DFT results

Task: estimate the ωB97M(2)//PBE0-D3(BJ) result for the gas-phase reaction GeBr4 + H2S → GeBr3(SH) + HBr (remark: not checked against measurements; the barrier from the reactants' complex may be much higher).
Answer: activation enthalpy at 298 K (one step, from separated reactants) 137.7 kJ/mol

Task: estimate the ωB97M-V//ωB97X-D3(BJ) result for the gas-phase reaction Ru(EtCp)(dmpd) + SiH(NH2)3 → RuH(dmpd) + Si(NH2)3(cyclo[C(CH2CH3)CHCHCHCH]) (second reactant: a molecular model of a hydride on nitride; surface modeled: silicon nitride; dmpd: 2,4-dimethylpentadienyl) (remark: not checked against measurements; the saddle lies below the separated products; another of the model's groups binds in the highest saddle, which may lie too low).
Answer: activation enthalpy at 298 K (from separated reactants, singlet path) 178.0 kJ/mol

Task: estimate the ωB97M-V//ωB97X-D3(BJ) result for the gas-phase formation of SiBr3Cl and Al(CH3)2Br from SiBr4 and Al(CH3)2Cl via ligand exchange (remark: not checked against measurements).
Answer: activation enthalpy at 298 K (from separated reactants, singlet path) 59.5 kJ/mol

Task: estimate the ωB97M-V//ωB97X-D3(BJ) result for the gas-phase formation of VO(C2H5)Cl2 and Zn(C2H5)Cl from VOCl3 and Zn(C2H5)2 via ligand exchange (remark: not checked against measurements).
Answer: activation enthalpy at 298 K (from separated reactants, singlet path) 14.1 kJ/mol

Q: What does r2SCAN-D4//PBE0-D3(BJ) give for the gas-phase reaction HfCp(NMe2)3 + H2O → Hf(NMe2)3(OH) + CpH (remark: not checked against measurements; the barrier from the reactants' complex may be much higher)?
A: The activation enthalpy at 298 K (one step, from separated reactants) is 47.0 kJ/mol.

Task: estimate the PBE0-D3(BJ) result for the gas-phase reaction Nb(NtBu)(NEt2)3 + H2O → Nb(NtBu)(NEt2)2(OH) + HNEt2 (remark: not checked against measurements; the reactants first form a complex; the barrier from the reactants' complex may be much higher).
Answer: activation enthalpy at 298 K (one step, from separated reactants) -8.6 kJ/mol and activation entropy at 298 K and 1 bar (one step, from separated reactants) -179 J/(mol K)

Q: What does r2SCAN-D4//ωB97X-D3(BJ) give for the gas-phase reaction Ru(C2H5)Cp(CO) + HOSiH2OSiH2OH → RuH(OSiH2OSiH2OH)(C2H5)Cp(CO) (second reactant: a molecular model of a pair of neighbouring silanols; surface modeled: silica) (remark: not checked against measurements; a proton relay through the neighboring OH wasn't searched, and can be far lower)?
A: The activation enthalpy at 298 K (from separated reactants, singlet path) is 46.2 kJ/mol.

Q: What does optB88-vdW//PBE0-D3(BJ) give for the gas-phase reaction RhO2 → Rh + O2 (remark: the same calculation in ωB97M-V missed its lab check on main-group barriers; the saddle lies below the separated products)?
A: The activation enthalpy at 298 K (one step) is 330.1 kJ/mol.

Q: What does ωB97M-V//ωB97X-D3(BJ) give for the gas-phase reaction MoO2Br2 + Si(NH2)4 → MoO2(NHSi(NH2)3)Br + HBr (second reactant: a molecular model of an amino group; surface modeled: silicon nitride) (remark: not checked against measurements; the saddle lies below the separated products; another of the model's groups binds in the highest saddle, which may lie too low)?
A: The activation enthalpy at 298 K (from separated reactants, singlet path) is -7.1 kJ/mol.

Q: What does CCSD(T)//PBE0-D3(BJ) give for the gas-phase reaction AsH2(hmds) → AsH + SiMe3(NHSiMe3) (hmds: bis(trimethylsilyl)amido) (remark: not checked against measurements; the products need a change of spin)?
A: The activation enthalpy at 298 K (one step) is 179.6 kJ/mol.

Task: estimate the ωB97M-V result for the gas-phase reaction TaH5 + NH3 → TaH4(NH2) + H2 (remark: not checked against measurements; the reactants first form a complex; the barrier from the reactants' complex may be much higher).
Answer: activation enthalpy at 298 K (one step, from separated reactants) -31.2 kJ/mol, Gibbs energy of activation at 298 K and 1 bar (one step, from separated reactants) 11 kJ/mol, Gibbs energy of activation at 500 K and 1 bar (one step, from separated reactants) 40 kJ/mol, Gibbs energy of activation at 700 K and 1 bar (one step, from separated reactants) 69 kJ/mol and activation entropy at 298 K and 1 bar (one step, from separated reactants) -143 J/(mol K)

Q: What does CCSD(T)//PBE0-D3(BJ) give for the gas-phase reaction InEt2(hmds) + H2O → InEt2(OH) + SiMe3(NHSiMe3) (hmds: bis(trimethylsilyl)amido) (remark: not checked against measurements; the saddle lies below the separated products; the reactants first form a complex; the barrier from the reactants' complex may be much higher)?
A: The activation enthalpy at 298 K (one step, from separated reactants) is -20.7 kJ/mol.

Q: What does CCSD(T)//PBE0-D3(BJ) give for the gas-phase reaction BMe2(NHiPr) → BHMe2 + HN=CMe2 (remark: not checked against measurements)?
A: The activation enthalpy at 298 K (one step) is 220.2 kJ/mol.

Q: What does r2SCAN-D4//PBE0-D3(BJ) give for the gas-phase reaction TiI4 + NH3 → TiI3(NH2) + HI (remark: not checked against measurements; the saddle lies below the separated products; the barrier from the reactants' complex may be much higher)?
A: The activation enthalpy at 298 K (one step, from separated reactants) is 49.8 kJ/mol.

Q: What does PBE0-D3(BJ)//ωB97X-D3(BJ) give for the gas-phase ligand exchange Ru(C2H5)Cp(CO)2 + AlI3 → RuCpI(CO)2 + Al(C2H5)I2 (remark: not checked against measurements)?
A: The activation enthalpy at 298 K (from separated reactants, singlet path) is 13.2 kJ/mol.

Task: estimate the ωB97M(2)//PBE0-D3(BJ) result for the gas-phase reaction SiCl4 + H2S → SiCl3(SH) + HCl (remark: not checked against measurements; the barrier from the reactants' complex may be much higher).
Answer: activation enthalpy at 298 K (one step, from separated reactants) 168.3 kJ/mol

Q: What does PW6B95-D3(BJ)//ωB97X-D3(BJ) give for the ligand-exchange channel of the gas-phase MoCl5 + SiH3N(CH3)2 reaction leading to Mo(N(CH3)2)Cl4 + SiH3Cl (remark: not checked against measurements)?
A: The activation enthalpy at 298 K (from separated reactants, doublet path) is -4.5 kJ/mol.

Q: What does r2SCAN-D4//PBE0-D3(BJ) give for the gas-phase reaction Al(CH3)2F → Al(CH2)F + CH4 (remark: the same calculation in ωB97M-V missed its lab check on main-group barriers)?
A: The activation enthalpy at 298 K (one step) is 319.0 kJ/mol.

Task: estimate the PBE0-D3(BJ) result for the gas-phase reaction AlH2Me → AlH + CH4 (remark: not checked against measurements).
Answer: activation enthalpy at 298 K (one step) 292.1 kJ/mol and activation entropy at 298 K and 1 bar (one step) 10 J/(mol K)

Q: What does r2SCAN-D4//PBE0-D3(BJ) give for the gas-phase reaction Al(iPr-amd)(C2H5)2 → Al(CH3CH(CH3)NC(CH2)NCH(CH3)CH3)(C2H5) + C2H6 (iPr-amd: N,N'-diisopropylacetamidinate) (remark: the same calculation in ωB97M-V missed its lab check on main-group barriers)?
A: The activation enthalpy at 298 K (one step) is 234.6 kJ/mol.

Task: estimate the PW6B95-D3(BJ)//ωB97X-D3(BJ) result for the gas-phase reaction CoCp(CO) + Si(NH2)(OSiH3)3 → CoH(NHSi(OSiH3)3)Cp(CO) (second reactant: a molecular model of an amino group on oxide; surface modeled: silicon oxynitride) (remark: not checked against measurements).
Answer: activation enthalpy at 298 K (from separated reactants, triplet path) 117.7 kJ/mol

Q: What does ωB97M-V//PBE0-D3(BJ) give for the gas-phase reaction Ge(OtBu)2 → Ge(OH)(OtBu) + Me2C=CH2 (remark: not checked against measurements)?
A: The activation enthalpy at 298 K (one step) is 233.6 kJ/mol, the Gibbs energy of activation at 298 K and 1 bar (one step) is 230 kJ/mol, the Gibbs energy of activation at 500 K and 1 bar (one step) is 229 kJ/mol and the Gibbs energy of activation at 700 K and 1 bar (one step) is 227 kJ/mol.

Q: What does ωB97M-V//ωB97X-D3(BJ) give for the reaction of TiBr4 with CH3OH to form Ti(CH3O)Br3 and HBr in the gas phase (remark: this method missed its lab check on activation energies)?
A: The activation enthalpy at 298 K (from separated reactants, singlet path) is 21.1 kJ/mol.

Task: estimate the ωB97M-V//ωB97X-D3(BJ) result for the gas-phase abstraction Mo((CH3)3CN)2(N(CH3)2)2 + H → Mo(CH3C(CH2)(CH3)N)((CH3)3CN)(N(CH3)2)2 + H2 (remark: this method missed its lab check on activation energies).
Answer: activation enthalpy at 298 K (from separated reactants, doublet path) 39.7 kJ/mol